Calculated properties

As2SeSBr2 (Pm, monoclinic) by r²SCAN+D3(BJ) → highest Γ-point phonon frequency of the simulation cell 326.9 cm-1, AsSeBr–AsSBr mixing energy (P21/m endmembers as reference) 2.579 meV/atom
Zn3S2Se (P3m1, trigonal), under biaxial strain of +1.5% in the (0001) plane by LDA → calculated energy band gap 1.55 eV
IrCoSi2 (P21, monoclinic) by PBEsol → G_Hill 93.62 GPa, Young's modulus E in the Hill approximation 250.7 GPa, isotropic Poisson ratio (VRH) 0.339, speed of sound (longitudinal, polycrystalline) 6.009 km s⁻¹, transverse elastic wave velocity in the polycrystal 2.967 km s⁻¹, Debye temperature ΘD from the average sound velocity 433.2 K
Y3GaSe2 (Immm, orthorhombic), under biaxial strain of -2% in the (001) plane by HSE03 → density of states within about 0.2 eV of the Fermi energy 0.168 states/eV per atom, E_strain 8.818 meV/atom, half-trace of the in-plane stress tensor (compression negative) -2.954 GPa